Simulation summary

Compound; Space group; Theory; Result
MnAuZn4; P6/mmm; r2SCAN meta-GGA; "interband contribution to ε2 at 3 eV 13; interband contribution to ε2 at 5 eV 6.0"
monoclinic Rb2NaCu2Br6; C2/m; r2SCAN meta-GGA; "mean-field critical temperature 79 K; Curie–Weiss temperature 79 K; magnon bandwidth W 167 meV"
orthorhombic ZnSnSbP; I212121; r2SCAN+rVV10; "me* along b 0.060 m0; effective mass of electrons along the crystallographic a axis 0.074 m0; electron effective mass along c 0.083 m0"
V4ZnGeC2; P-6m2; r2SCAN meta-GGA; "vanadium 3d occupation number per atom 3.9; EF-referenced center of mass of the occupied V 3d partial DOS -2.63 eV; zinc 3d occupation number per atom 9.9; EF-referenced center of mass of the occupied Zn 3d partial DOS -6.98 eV; germanium 4s occupation number per atom 1.4; EF-referenced center of mass of the occupied Ge 4s partial DOS -9.28 eV"
orthorhombic Y3MgAgAu2Cd2; Amm2; r2SCAN meta-GGA; "average QTAIM atomic volume of Y 16.6 Å^3; average QTAIM atomic volume of Mg 8.0 Å^3; average QTAIM atomic volume of Ag 28.9 Å^3; average QTAIM atomic volume of Au 33.9 Å^3; average QTAIM atomic volume of Cd 24.6 Å^3"
tetragonal Y2Pt3AgAl4; P-4m2; r2SCAN meta-GGA; "first-neighbor distance r(Pt–Al) 2.43 Å; first-neighbor distance r(Ag–Al) 2.54 Å; first-neighbor distance r(Y–Pt) 3.20 Å"
tetragonal Hf5NbSi4; P4/m; r2SCAN meta-GGA; ΔEf -0.85 eV/atom
monoclinic La3IrNSe; P21/m; r2SCAN+rVV10; bulk elastic modulus 49 GPa
orthorhombic Ag2S; Ama2; r2SCAN with spin–orbit coupling; "energy separation of the spin-split valence bands 11 meV; CB spin splitting 23 meV"
trigonal Ra3Ga3NbSi2O14; P321; r2SCAN meta-GGA; "average QTAIM charge of Ra 1.69 e; average QTAIM charge of Ga 1.97 e; average QTAIM charge of Nb 2.92 e; average QTAIM charge of Si 3.30 e; average QTAIM charge of O -1.47 e"
Cs2Mn3ScF12; R-3m; r2SCAN+U; calculated E_gap 0.00 eV
triclinic C7H11NNiO8; P-1; r2SCAN+U+rVV10; "carbon 2p occupation number per atom 2.5; C 2p-band center vs. VBM (occupied states) -5.44 eV; oxygen 2p occupation number per atom 4.9; O 2p-band center vs. VBM (occupied states) -3.72 eV"